formula  space group  system  functional  reflectance at 920 nm [%]  plasmonic quality −ε1/ε2 at 920 nm  lightness L*  redness a*  yellowness b*  chroma C*
TiNb3S6  P6322  wavelength: 920, thickness: 10  DFT-r2SCAN  40  0.00  70  2  6  6